Formula; Theory; Remark; Result
interface of In0.9375Ga0.0625As0.9375Sb0.0625 with In0.375Al0.625As0.8125Sb0.1875, strained to InAs (001); HSE06 with spin–orbit coupling; -; "electron barrier from the first layer into the second 0.803 eV; hole barrier from the first layer into the second 0.0690 eV; theoretical first layer's gap 0.202 eV; theoretical second layer's gap 1.07 eV"
R-3m Bi4Te3(01-15) on P63/mmc LaSeF(10-10); r²SCAN+rVV10; -; "work of separation 0.340 J/m²; shortest distance across 2.83 Å; interface dipole 0.0286 eV"
interface between Tl(0001) and SiO2(100) (rutile structure); r²SCAN+rVV10; -; spacing 3.05 Å
CsCl-type NdCd(111) deposited on rhombohedral Sb2TeSe2(0001); r²SCAN+rVV10; this method failed a lab check: work of separation; work of separation 2.27 J/m²